Calculated properties

Calculations on an O atom (in a molecule with no bond to the surface; bonded to C and Si; accepting an H bond from O) of intact adsorbed (3-aminopropyl)triethoxysilane on α-cristobalite SiO2(101) with 4.9 single silanols per nm² (coverage 0.61 per nm²) with PBEsol ΔSCF on r2SCAN+rVV10 geometries (remark: its lab check passed, but had no case like this) yield an O 1s binding energy (referenced to the vacuum level of the adsorbate-free surface, calibrated to one measured line) of 537.88 eV and a ΔEB(O 1s) relative to the substrate line of -0.06 eV.